compound; symmetry; functional; remark; calculated band gap [eV]
Al₃SiY₄; Imm2; r2SCAN; -; 0.00
Li2ZnGa; F-43m; r2SCAN; -; 0.00
AlMgMnS₄; Imma; HSE06; -; 0.00
C12H20Cl2PdS2; P-1; r2SCAN+rVV10; -; 2.14
RbTl2SmBr6; R3; HSE06; 4f levels left out; 4.72
Ca2Rh3IrGe4; P-4m2; r2SCAN; -; 0.00
BaGaNO; Pca2₁; HSE06; -; 3.04
C₅H₆N₁₀O; P1̄; r2SCAN+rVV10; -; 2.38